Compound & Space group & Case & Theory & Result & experiment \\
\hline
triclinic Cd4Sn4O11 & P1 & - & DFT-r2SCAN & density 7.44 g/cm³; energy above competing phases 83 meV/atom; cohesive energy 4.03 eV/atom & - \\
monoclinic SbTeSe (40-1) surface & C2/m & - & r2SCAN+rVV10 & surface energy 0.31 J/m2 & - \\
hexagonal LaAuGe & P6_3mc & - & r2SCAN+rVV10 & formation energy -0.97 eV/atom & - \\
Sr2Rh3Cu & R-3m & - & DFT-r2SCAN & formation energy -0.25 eV/atom & - \\
tetragonal BiZr2O2 (103) surface & I4/mmm & - & r2SCAN+rVV10 & surface energy 1.17 J/m2 & - \\
orthorhombic Ca3CdO4 & Cmmm & - & HSE06+D3 & magnetic moment 0.00 μB/atom & - \\
orthorhombic PdGeS & Pca2_1 & neutral vacant S site (Va_S), S-rich & r2SCAN+rVV10 & formation energy 2.80 eV & - \\
orthorhombic La2Ti2O7 & Cmc2_1 & - & G0W0 from r2SCAN & theoretical band gap by G0W0 4.69 eV & La2Ti2O7 (monoclinic perovskite, P21): band gap 3.8 eV \\
monoclinic AgMg2InSe4 & Cm & - & DFT-HSE06 & theoretical least direct gap 1.13 eV & - \\
monoclinic Bi2O2(SO4) & C2/c & substitutional Mn on the Bi site (Mn_Bi) & r2SCAN, against HSE06's band edges & defect's donor level, below the conduction-band bottom 3.22 eV; defect's acceptor level, above the valence-band top 1.81 eV; defect's deepest level, from the nearer band edge 1.81 eV & - \\
monoclinic Ag2SiF6 & C2/m & - & G0W0 from r2SCAN (with r2SCAN's spin-orbit coupling added) & theoretical least direct gap by G0W0 with spin-orbit coupling 6.20 eV; theoretical excess of the least direct gap over the band gap by G0W0 with spin-orbit coupling 0.16 eV & - \\
rhombohedral BaGa & R-3m & - & DFT-r2SCAN & shear modulus 10 GPa; Young's modulus 25 GPa & - \\
cubic ScW7Mo24 (110) surface & Fm-3m & - & DFT-r2SCAN & surface energy 3.05 J/m2 & - \\
hexagonal Nb3Se3S & P6_3/m & - & r2SCAN+rVV10 & volume 20.7 Å³/atom & - \\
inverse spinel Zn2SnO4 & P4_122 & ion: H, by: interstitial, directions: 3 & r2SCAN (on a learned potential's structures, which DFT didn't relax again where its forces were small, with any size correction from that potential's own relaxations) & migration barrier for interstitial H in all three directions 0.696 eV & - \\
cubic TiPt12In3 (110) surface & Im-3m & - & DFT-r2SCAN & work function 4.68 eV & - \\